We ran transition-state theory with Eckart tunneling on PBE0-D3(BJ)//ωB97X-D3(BJ) on the gas-phase ligand exchange SiH3N(CH3)2 + Si(CH3)3(N(CH3)2) → SiH2(N(CH3)2)2 + SiH(CH3)3 (remark: not checked against measurements; part of the path wasn't followed, so the barrier may be higher) and found that its log10 of the rate constant in cm³ molecule⁻¹ s⁻¹ (100 °C, high-pressure limit) is -31.2, its log10 of the rate constant in cm³ molecule⁻¹ s⁻¹ (200 °C, high-pressure limit) is -28.3, its log10 of the rate constant in cm³ molecule⁻¹ s⁻¹ (300 °C, high-pressure limit) is -26.3 and its log10 of the rate constant in cm³ molecule⁻¹ s⁻¹ (400 °C, high-pressure limit) is -24.9.

We ran r2SCAN+rVV10 on Bi_5 on unpassivated Si(100) p(2×2) (buckled-dimer reconstruction) (adsorbed without reacting with the surface) (remark: this method missed its lab check) and found that its energy of the heaped or upright form less the flat-lying form is 0.88 eV.

We ran LDA on r2SCAN+rVV10 geometries on a shorted capacitor of polar (Pca21) HfO2 (001) between V(110) electrodes (8 cation planes thick, bcc V strained to fit the film, abrupt single-domain model, polarization counted from cubic fluorite) (remark: the same calculation in r2SCAN+rVV10 missed its lab check; includes any change in the interface's bonding) and found that its change in the electron barrier on polarization switching (pointing away from the electrode minus toward it) is 0.20 eV.

We ran r2SCAN-D4/SMD//B3LYP-D4 on hydrated HF and H3O⁺ cleaving the Ge-Ge bond of GeH(GeH3)(OH)-GeH3, a cluster model of Ge (with 3 extra water molecules treated explicitly, 1 mol L⁻¹ preassembled etchant, via an associative pathway) (remark: this method missed its lab check; ωB97M-V's barriers for Ge and SiGe are far above those from measured etch rates) and found that its Gibbs energy barrier at 25 °C (largest rise from the reactants or any minimum reached first) is 143.5 kJ/mol and its log10 of the Eyring rate per bond in s⁻¹ (25 °C, 1 mol/L of preassociated etchant) is -12.3.

We ran LDA on polar orthorhombic Hf0.25Zr0.75O2 (space group 29) with a cation-site Ti fraction of 3.12% (zero stress, single Zr24Hf7TiO64 SQS, single domain, axis 1 ∥ long axis, axis 3 ∥ P (fluorite reference)) (remark: not checked against measurements) and found that its piezoelectric constant e33 is -1.75 C/m², its piezoelectric constant e31 is -1.43 C/m², its piezoelectric constant e32 is -1.74 C/m², its piezoelectric constant e15 is -0.24 C/m² and its piezoelectric constant e24 is 0.79 C/m².

We ran HSE06 (relaxed in HSE06) on amorphous Ga2O3 after uptake of one water molecule (molecular, or dissociative to give two OH) (at a site beside a void where it rests at charge 0 as two hydroxyls, with O bonded to Ga at 1.82 Å, Ga at 2.08 Å, and O bonded to Ga at 1.88 Å, Ga at 1.98 Å) (remark: a learned potential made the glass; not checked against measurements, and a related check on crystals missed; one site in one model) and found that its energy as two hydroxyls less that as the whole molecule is -0.39 eV.

When a surface O atom (bonded to 2 Al; 3.7 Å below the adsorbate-free surface's top heavy atom) beside reacted EtOH (split into C2H5O (on Al) and H (on O)) on bare amorphous Al2O3 (coverage 0.90 per nm²) is calculated with PBEsol ΔSCF on r2SCAN+rVV10 geometries (remark: one small patch, and a learned potential made the glass; other products may be lower), the core-level O 1s binding energy (from the vacuum level of the adsorbate-free surface, calibrated to one measured line) is 535.60 eV and the core-level O 1s binding-energy shift (relative to the substrate's own line) is -1.29 eV.

When adsorbed atomic Cl on the (100) surface of TiN [Fm-3m] (unreconstructed, with the step along [010], on the vicinal (501) surface with terraces 10.5 Å wide, one Cl per 8.4 Å of step, with Cl at the step, bonded to 1 Ti of the step's edge and 1 Ti of the step's foot) is calculated with GGA-PBEsol, the height above the unrelaxed step edge is 0.45 Å, the offset from the unrelaxed step edge towards the lower terrace is 2.21 Å and the shortest Cl-Ti distance is 2.44 Å.

When interstitial Ni in amorphous Ta3N5 (in charge state +2, E_F = (E_VBM + E_CBM)/2, averaged over the most favourable site per cell) is calculated with PBEsol on r2SCAN geometries (remark: not checked against measurements; a learned potential made the glass; an electronic state is unsure; this method may prefer other sites), the solution energy (against bulk Ni) is -0.36 eV and the solution energy (against a free Ni atom) is -5.82 eV.

When the bound Cl–vacancy pair, with the vacancy on the Si site, in iridium monosilicide [Pnma] (Cl coordinated by 6 Ir and 2 Si, vacancy formation energy included, Cl from HCl releasing H2, removed Si referenced to elemental Si) is calculated with RPBE on rescaled r2SCAN geometries (remark: not checked against measurements), the solution energy (without zero-point energy) is 4.87 eV and the solution energy (with zero-point energy from r2SCAN) is 4.86 eV.

When a Pt atom (bonded to 9 Pt at 2.69 to 2.84 Å; 2.7 Å from the defect's centre; in the electrode's outer plane) at F on O's site (2.4 Å into the monoclinic HfO2(010) from the electrode's outer plane) in a stack of monoclinic HfO2(010) between Pt(111) electrodes is calculated with PBEsol ΔSCF on r2SCAN geometries (remark: atoms' shifts narrowly missed their lab check; one small model of the interface), the core-level Pt 4f binding-energy shift (relative to the same atom without the defect) is -0.42 eV, the initial-state part of the Pt 4f shift (relative to the same atom without the defect) is -0.40 eV and the final-state (screening) part of the Pt 4f shift (relative to the same atom without the defect) is -0.02 eV.

When an ordered monolayer of the amine C6H7N (R-NH2 → RNH2*, R = phenyl) on bare Rh(111) (3.22 molecules per nm², 1 per cell) is calculated with optB88-vdW on rev-vdW-DF2 geometries (remark: not checked against measurements; noisy by about 0.05 eV), the work function of the uncoated surface is 5.47 eV.